* amorphous SiO2 with 4.1 OH per nm², reaction [C7H5O2]* + HfCl4 → Cl* + [C7H5O2]HfCl3 at a full inhibitor layer of benzoic acid (bound by PhCOOH + OH* → C7H5O2* + H2O; 3.4 per nm²), 1.45 nm² cell: optB88-vdW//r²SCAN+rVV10 (remark: not checked against measurements; one patch of a glass that a learned potential made; the slab has a lower form) adsorbed-product state energy with respect to the isolated reactants -0.55 eV, ΔE_rxn (separated reactants → separated products) 0.56 eV
* clean TiN(100), reaction MoCl5 → MoCl4* + Cl* at a full inhibitor layer of p-toluidine (bound by toluidine → C7H8N* + ½ H2; 5.6 per nm²), less one molecule per cell,, A = 1.78 nm² per cell: r²SCAN+rVV10 (remark: not checked against measurements) adsorbed-product state energy with respect to the isolated reactants -0.18 eV
* clean W(110) surface, reaction WF6 → WF5* + F* at a full inhibitor layer of acetic acid (bound by AcOH → C2H3O2* + ½ H2; 7.4 per nm²), less one molecule per cell,, A = 1.48 nm² per cell: rev-vdW-DF2//r²SCAN+rVV10 (remark: not checked against measurements; the inhibitors move aside, over an unknown barrier) adsorbed-product state energy with respect to the isolated reactants 0.23 eV
* amorphous Al2O3 with 7.2 F per nm², reaction Mo(PhEt)2 → Mo(PhEt)* + PhEt (Mo(PhEt)2 = bis(ethylbenzene)molybdenum), 2.22 nm² cell: HSE06-D3(BJ)//r²SCAN+rVV10 (remark: not checked against measurements; a structure isn't fully relaxed; its electronic state is in doubt; one patch of a glass that a learned potential made; the slab has a lower form) adsorbed-product state energy with respect to the isolated reactants 1.03 eV, ΔE_rxn (separated reactants → separated products) 1.71 eV, E_des of the gaseous product 0.68 eV
* clean Cu(110) surface, reaction [C4H9S]* + MoCl5 → Cl* + [C4H9S]MoCl4 at a full inhibitor layer of butanethiol (bound by BuSH → C4H9S* + ½ H2; 5.6 per nm²), less one molecule per cell,, A = 1.08 nm² per cell: r²SCAN+rVV10 (remark: not checked against measurements) ΔE_rxn (separated reactants → separated products) -0.16 eV
* hydroxylated m-HfO2(-111) (2.3 terminal OH/nm², 2.3 bridging OH/nm²), reaction O-H* + MoOCl4 → O-MoOCl3* + HCl, A = 1.31 nm² per cell: ωB97M-V//r²SCAN+rVV10 (remark: not checked against measurements) ΔE_rxn (separated reactants → separated products) -1.18 eV
* clean Ru(0001) surface, reaction NiCp2 → Ni(C5H5)* + C5H5* (NiCp2 = bis(cyclopentadienyl)nickel) at a full inhibitor layer of (dimethylamino)trimethylsilane (bound by SiMe3(NMe2) → SiC5H14N* + ½ H2; 1.9 per nm²), A = 1.57 nm² per cell: rev-vdW-DF2//r²SCAN+rVV10 (remark: not checked against measurements; the inhibitors move aside, over an unknown barrier) adsorbed-product state energy with respect to the isolated reactants -2.24 eV
* NH2/H-terminated Si(100)-(2×1) (one of each per dimer, all NH2 on the same side of the dimer row), reaction N-H* + HfCl4 → N-HfCl3* + HCl at a full inhibitor layer of butanethiol (bound by BuSH + NH2* → C4H9S* + NH3; 3.4 per nm²), less one molecule per cell,, A = 1.18 nm² per cell: HSE06-D3(BJ)//r²SCAN+rVV10 (remark: not checked against measurements) adsorbed-product state energy with respect to the isolated reactants -0.36 eV, ΔE_rxn (separated reactants → separated products) -0.02 eV